{"compound": "N on O's site with added H near the interface of amorphous SiO2 on amorphous InGaZnO4", "system": "3.0 Å into the amorphous InGaZnO4 from interface 1", "method": "HISS", "remark": "one site in one model; includes a wider rearrangement of the stack; an unsure charge correction; the passivant doesn't stay bonded at the defect; not checked against measurements", "passivation energy with respect to molecular H2 for EF at midgap of amorphous InGaZnO4 (exothermic < 0) [eV]": -2.14}
{"compound": "F on N's site with added H near the interface of Si3N4 on the polar faces of GaN", "system": "at a depth of 3.2 Å in GaN, measured from interface 1 between its Ga face (0001) and Si3N4", "method": "HISS", "remark": "one site in one model; not checked against measurements", "ΔE(passivation) with H2 molecules as the source or sink of atoms, for εF at midgap in GaN (negative values exothermic) [eV]": 0.61}
{"compound": "an In dangling bond (backed by two P and one O) with added H near the interface of HfO2 on In-terminated InP(001)", "system": "1.0 Å into the InP from interface 2, the lower cation-terminated (001) face of InP against HfO2", "method": "HISS", "remark": "one site in one model; a lower structure may be missing; not checked against measurements", "ΔE(passivation) with H2 molecules as the source or sink of atoms, for εF at midgap in InP (negative values exothermic) [eV]": 1.05}
{"compound": "H-decorated C_Si near the (001) Si–HfO2 interface", "system": "3.2 Å beneath the top (001) surface of Si in contact with HfO2, interface 1", "method": "HSE", "remark": "one site in one model; the passivant doesn't stay bonded at the defect; its depth differs with its charge; not checked against measurements", "energy change on passivation, with atoms exchanged with H2 molecules and the Fermi level at the centre of the silicon band gap (negative if energy is released) [eV]": -0.58}
{"compound": "N_O-H complex near the amorphous Al2O3/bixbyite In2O3(001) interface", "system": "7.2 Å inside the bixbyite In2O3 layer, measured from interface 1", "method": "HISS", "remark": "one site in one model; the defect moves or rebonds away from this site; an unsure charge correction; the passivant doesn't stay bonded at the defect; includes a wider rearrangement of the stack; its depth differs with its charge; not checked against measurements", "passivation energy E_pass relative to H2 molecules at EF = E_VBM + Eg/2 of bixbyite In2O3 (< 0 if exothermic) [eV]": -1.61}
{"compound": "an O vacancy with added 2 H near the interface of amorphous HfO2 on monolayer WS2", "system": "1.1 Å into the amorphous HfO2 from interface 1", "method": "HISS", "remark": "one site in one model; the defect moves or rebonds away from this site; a lower structure may be missing; the passivant doesn't stay bonded at the defect; not checked against measurements", "ΔE_rxn for passivation against H2 molecules at a mid-gap EF of monolayer WS2 (negative exothermic) [eV]": -1.24}
{"compound": "a Si vacancy with added 3 H near the interface of Si4O5N2 on Si(001)", "system": "3.4 Å into the Si from interface 1", "method": "HISS", "remark": "one site in one model; a nearby site is lower; a lower state of another sort isn't counted; a broken-symmetry spin state; not checked against measurements", "energy change on passivation, with atoms exchanged with H2 molecules and the Fermi level at the centre of the silicon band gap (negative if energy is released) [eV]": -3.13}
{"compound": "a Se vacancy with added H near the interface of amorphous Al2O3 on monolayer WSe2", "system": "1.6 Å into the monolayer WSe2 from interface 1", "method": "HSE06+D3(BJ)", "remark": "one site in one model; includes a wider rearrangement of the stack; the passivant doesn't stay bonded at the defect; the defect moves or rebonds away from this site; its depth differs with its charge; not checked against measurements", "ΔE_rxn for passivation against H2 molecules at a mid-gap EF of monolayer WSe2 (negative exothermic) [eV]": -0.60}